| compound | symmetry | theory | result |
|---|---|---|---|
| Ru4Al3B2 | P4/mmm | r2SCAN | elastic constant C11 441 GPa; elastic constant C12 159 GPa; elastic constant C13 119 GPa; elastic constant C33 490 GPa; elastic constant C44 103 GPa; elastic constant C66 104 GPa |
| SnSeCl | P-1 | r²SCAN+rVV10 | nearest-neighbour bond length d(Sn–Cl) 2.39 Å; nearest-neighbour bond length d(Sn–Se) 2.47 Å |
| K2Y2PaSe6 | C2/m | r²SCAN+rVV10 | absolute difference between majority- and minority-spin VBM energies 1.73 eV; opposite-spin conduction band edge above the CBM 0.10 eV |
| ScZrAu2Ga2 | P-6m2 | r2SCAN | Sc 3d orbital occupancy per atom 1.8; occupied Sc 3d band center relative to the Fermi level -2.05 eV; Zr 4d orbital occupancy per atom 3.0; occupied Zr 4d band center relative to the Fermi level -2.26 eV; Au 5d orbital occupancy per atom 9.5; occupied Au 5d band center relative to the Fermi level -5.34 eV |
| Tl3Cd2SbO6 | C2/m | r2SCAN | electron DOS mass m_de 0.31 mₑ; electron effective density of states (Nc) at 300 K 4.4e+18 per cm³; energy offset of the second conduction band from the first 1.73 eV; hole eff. mass 0.78 mₑ; m_h* (DOS) 1.5 mₑ; effective DOS N_v (T = 300 K) 4.7e+19 per cm³ |
| Na3Ti2VO6 | P-1 | r²SCAN+U shifted to the HSE06 gap | index of refraction at 589 nm along a principal axis tilted 35° from b 1.99; 589 nm refractive index for polarization 55° off the c-axis 2.75; principal refractive index at 589 nm (4° from a) 3.51 |
| HfGa12 | Im-3 | r2SCAN | density of states at the Fermi level with spin-orbit coupling 0.50 per eV per atom |
| NiIr2 | Immm | r2SCAN | bulk modulus B 330 GPa |
| Sc2Ni8P | Amm2 | r2SCAN | Drude plasma frequency 2.96 eV; root-mean-square Fermi velocity 2.50 ×10⁵ m/s; bulk resistivity × electron mean free path 15.5 ×10⁻¹⁶ Ω m²; ω_p,min 2.53 eV; maximum plasma energy ħω_p 3.28 eV; electrical resistivity times electron mean free path (ρ·λ) for transport along the best axis 12.5 ×10⁻¹⁶ Ω m² |
| La3RhSe2 | I4/mmm | r²SCAN+rVV10 | spectral width of the indefinite-permittivity range 0.07 eV; mean imaginary dielectric constant ε₂ due to interband transitions at wavelengths of 800 to 2500 nm 8.6 |
| Rb3VO3Se | P21/m | r²SCAN shifted to the HSE06 gap | 589 nm refractive index for polarization 49° off the c-axis 1.85; b-axis refractive index at 589 nm 1.85; principal refractive index at 589 nm (36° from a) 1.98 |
| V6O11F | C2 | r²SCAN+U | bulk modulus B 223 GPa |
| Cd(IO3)2 | P212121 | r²SCAN+rVV10 | bulk modulus B 45 GPa |
| Mn2RhSi | F-43m | r2SCAN | real part of the dielectric constant at a wavelength of 633 nm 8.2; imaginary permittivity ε″ at 633 nm 20 |
| AgAlSnSe4 | Imma | r²SCAN shifted to the HSE06 gap | calculated energy difference ΔE (absorption onset minus band gap) 0.16 eV; lowest photon energy with direct absorption coefficient α_dir ≥ 10 μm⁻¹ 1.89 eV; linear absorption coefficient (direct transitions, 589 nm) 11 per μm; photovoltaic efficiency limit of a 0.5 μm film from direct optical transitions 17.8 % |
| Ti2CoIrSb2 | Pm | HSE06 | calculated band gap 1.27 eV |